Q: What does r²SCAN+rVV10 give for amorphous Bi46Al40Te14 oxide (remark: a learned potential made the glass)?
A: The density ρ is 6.43 g cm⁻³.

Q: What does r²SCAN+rVV10 give for amorphous Al64Na26Si10 oxide (remark: a learned potential made the glass)?
A: The density ρ is 2.75 g cm⁻³.

Q: What does r²SCAN+rVV10 give for melt-quenched amorphous Ga$_{0.12}$Ge$_{0.06}$As$_{0.1}$Se$_{0.72}$ (remark: a learned potential made the glass)?
A: The density ρ is 4.422 g cm⁻³, the modulus of elasticity is 18.441 GPa, the average number of nearest neighbors per atom is 2.570, the mean nearest-neighbour bond distance is 2.402 angstrom and the formation energy per atom (E$_{form}$) is -0.192 eV per atom.

Q: What does r²SCAN give for a-Co$_{0.52}$Fe$_{0.33}$B$_{0.15}$ (remark: a learned potential made the glass)?
A: The density ρ is 8.07 g cm⁻³.

Q: What does r²SCAN+rVV10 give for amorphous In82W18 oxide (remark: a learned potential made the glass)?
A: The density ρ is 7.05 g cm⁻³.

Q: What does r²SCAN+rVV10 give for melt-quenched amorphous Sb$_{0.19}$Se$_{0.38}$S$_{0.43}$ (remark: a learned potential made the glass)?
A: The density ρ is 3.84 g cm⁻³.

Task: estimate the r²SCAN+rVV10 result for amorphous Al37Ca32B31 oxynitride with 7% N (remark: a learned potential made the glass).
Answer: density ρ 2.721 g cm⁻³, modulus of elasticity 80.624 GPa, mean cation coordination number 4.500, mean nearest-neighbour bond distance 1.980 angstrom and formation energy per atom (E$_{form}$) -2.944 eV per atom

Q: What does r²SCAN give for a-Co$_{0.73}$Hf$_{0.06}$Si$_{0.05}$B$_{0.16}$ (remark: a learned potential made the glass)?
A: The density ρ is 8.96 g cm⁻³.